DFT results

| Crystal | Case | Theory | Remark | Result |
|---|---|---|---|---|
| surface reaction CH2CHCHCH2O_ads → CH2CHCHCH2_ads + O_ads on single-crystal Ru(10-15) | - | harmonic transition-state theory on rev-vdW-DF2 | this method missed its lab check on barriers | log10 of the forward rate constant in s⁻¹ (200 °C) 5.1; log10 of the forward rate constant in s⁻¹ (300 °C) 6.6; log10 of the forward rate constant in s⁻¹ (400 °C) 7.7; log10 of the backward rate constant in s⁻¹ (300 °C, per site at unit coverages) -4.8 |
| the reaction HF* + O* → OH* + F* on Si-terminated tetragonal WSi2(112) | - | harmonic transition-state theory on optB88-vdW//rev-vdW-DF2 | the same calculation in rev-vdW-DF2 missed its lab check on barriers; the surface itself rearranges; a lower minimum lies just before the saddle; the saddle is mainly another motion than the bond's breaking | log10 of the forward rate constant in s⁻¹ (200 °C, per site at unit coverages) 13.0; log10 of the forward rate constant in s⁻¹ (300 °C, per site at unit coverages) 13.1; log10 of the forward rate constant in s⁻¹ (400 °C, per site at unit coverages) 12.8 |
| surface reaction IrO2_ads → IrO_ads + O_ads on single-crystal Ir(111) | - | harmonic transition-state theory on r2SCAN+rVV10//rev-vdW-DF2 | the same calculation in rev-vdW-DF2 missed its lab check on barriers | log10 of the forward rate constant in s⁻¹ (200 °C) 5.6; log10 of the forward rate constant in s⁻¹ (300 °C) 6.8; log10 of the forward rate constant in s⁻¹ (400 °C) 7.7; log10 of the backward rate constant in s⁻¹ (300 °C, per site at unit coverages) 3.0 |
| reaction Mo(PhEt)2* → Mo(cyclo[C(CHCH3)CHCHCHCHCH])(PhEt)* + H* on Mo(110) precovered with 4.6 H per nm² | 1.75 nm² cell, PhEt: ethylbenzene | harmonic transition-state theory on optB88-vdW//rev-vdW-DF2 | the same calculation in rev-vdW-DF2 missed its lab check on clean surfaces' barriers; may be too fast, as any rise to the separated fragments isn't counted | log10 of the forward rate constant in s⁻¹ (200 °C) 11.1; log10 of the forward rate constant in s⁻¹ (300 °C) 11.5; log10 of the forward rate constant in s⁻¹ (400 °C) 11.8 |
| reaction Ir(EtCp)(cod)* → Ir(cyclo[C(CHCH3)CHCHCHCH])(cod)* + H* on Al/Ir-terminated IrAl(110) | cod: 1,5-cyclooctadiene | harmonic transition-state theory on RPBE//rev-vdW-DF2 | the reactant is unbound in this method, so this means little | log10 of the forward rate constant in s⁻¹ (200 °C) 3.6; log10 of the forward rate constant in s⁻¹ (300 °C) 5.2; log10 of the forward rate constant in s⁻¹ (400 °C) 6.3 |
| the reaction Al(CH3CH(CH2)CH3)(Cp)* → Al(Cp)* + CH3CH(CH2)CH3* on Al-terminated RuAl(100) | - | harmonic transition-state theory on rev-vdW-DF2 | this method missed its lab check on barriers; the saddle has no imaginary mode on a rigid slab | log10 of the forward rate constant in s⁻¹ (200 °C) 5.3; log10 of the forward rate constant in s⁻¹ (300 °C) 6.8; log10 of the forward rate constant in s⁻¹ (400 °C) 7.8; log10 of the backward rate constant in s⁻¹ (300 °C, per site at unit coverages) 8.8 |
| the reaction AlF3* → AlF2* + F* on Al-terminated Al3Ti(110) | - | harmonic transition-state theory on RPBE//rev-vdW-DF2 | - | log10 of the forward rate constant in s⁻¹ (200 °C) 6.6; log10 of the forward rate constant in s⁻¹ (300 °C) 7.8; log10 of the forward rate constant in s⁻¹ (400 °C) 8.6; log10 of the backward rate constant in s⁻¹ (300 °C, per site at unit coverages) 11.5; log10 of the reaction probability per collision from the gas (300 °C) 0.0 |
| Si3H8* + Br* → SiH3SiH2SiH2* + HBr* on the Si-terminated C49-TiSi2(021) surface (lattice parameters a < c < b) | - | harmonic transition-state theory on RPBE//rev-vdW-DF2 | an adsorbate has partly split | log10 of the forward rate constant in s⁻¹ (200 °C, per site at unit coverages) 4.0; log10 of the forward rate constant in s⁻¹ (300 °C, per site at unit coverages) 5.7; log10 of the forward rate constant in s⁻¹ (400 °C, per site at unit coverages) 6.9 |